Within DFT (PBEsol), Sc2VMoC4 (scandium vanadium molybdenum carbide) (P63/mmc, hexagonal) is found to have a modulus of rigidity (G) of 156 GPa and a Young's modulus of elasticity of 384 GPa.

Ga3Mo2S7 (gallium molybdenum sulfide) (P-6, hexagonal) was studied in evGW0, where its calculated E_gap equals 2.2 eV.